Computed values

[PET-MAD-S 1.6 (machine-learned potential)] PbHgSeS (Pm): volume = 28.5 Å³ per atom